compound	method	remark	ΦBn [eV]	ΦBp [eV]
ZrSi₂/AlAs(001) Schottky contact	r²SCAN with HSE06 band edges	this method failed a lab check: a barrier's change between two contacts on one III–V crystal; this method failed a lab check: a barrier's change between two nitrides or other such compounds on Si or Ge	1.03	0.958
monolayer HfSe2 on TiC(100)	r²SCAN+rVV10 with HSE06 band edges	this method failed a lab check: a barrier's change between two contacts, against spectra	0.234	0.902
hexagonal C(0001)/tetragonal CsN₃(100)	r²SCAN+rVV10 with HSE06 band edges	this method failed a lab check: a barrier's change between two metals on one substrate	3.97	1.44
cubic HfRu(100)/tetragonal NdOCl(001)	r²SCAN+rVV10 with HSE06 band edges	this method failed a lab check: a barrier's change between two metals on one substrate; 4f levels left out	1.46	4.48
cubic HoMg(111)/hexagonal MoTe₂(0001)	r²SCAN+rVV10 with HSE06 band edges	this method failed a lab check: a barrier's change between two metals on one substrate; 4f levels left out	0.344	0.864
Pa-3 PdAs2(100) on I4/mmm K2UO4(001)	r²SCAN+rVV10 with HSE06 band edges	this method failed a lab check: a barrier's change between two metals on one substrate	2.02	1.26
cubic Nb(110)/hexagonal BeO(101̄0), coincidence cell 2	r²SCAN+rVV10 with HSE06 band edges	this method failed a lab check: a barrier's change between two metals on one substrate	4.60	4.99
Pm-3m ZrRh3(100) on P-3m1 SnSe2(0001)	r²SCAN+rVV10 with HSE06 band edges	this method failed a lab check: a barrier's change between two metals on one substrate	0.193	1.08
Pnma IrSi(011) on Imma MgB7(011)	r²SCAN+rVV10 with HSE06 band edges	this method failed a lab check: a barrier's change between two metals on one substrate	1.22	0.935
cubic Au(100)/cubic RbF(100)	r²SCAN+rVV10 with HSE06 band edges	this method failed a lab check: a barrier's change between two metals on one substrate	4.07	3.67
trigonal Ni₂In₃(011̄1)/cubic BeSe(110)	r²SCAN+rVV10 with HSE06 band edges	this method failed a lab check: a barrier's change between two metals on one substrate	1.44	1.90
cubic NiAl(111)/orthorhombic AgCuS(100)	r²SCAN+rVV10 with HSE06 band edges	this method failed a lab check: a barrier's change between two metals on one substrate	0.607	0.522